formula & space group & method & result \\
\hline
C10H20O3S2 & P-1 & HSE & calculated min. direct gap 5.77 eV; calculated Eg (with SOC) 5.71 eV \\
RbCaCeCl6 & P-31c & r2SCAN+U & saturation magnetisation μ_0M_s 0.037 T \\
K2NaIn3Cl6 & C2/m & r2SCAN+rVV10 & splitting of the top two valence bands 0.34 eV \\
LaMgPt2Si2 & P-3m1 & r²SCAN & interband ε2 at 0.5 eV 34; interband ε2 at 0.75 eV 32; interband ε2 at 1 eV 20; interband ε2 at 1.25 eV 15; interband ε2 at 1.5 eV 12; interband ε2 at 2 eV 9.9 \\